Calculated properties

Y2ZrO5 in C2/c, +2.25% biaxial strain in the (001) plane
functional: GGA-PBEsol
calculated bandgap energy: 4.17 eV

In4As3P in P-43m, +1.5% uniaxial deformation along [001]
functional: revTPSS
calculated bandgap energy: 0.00 eV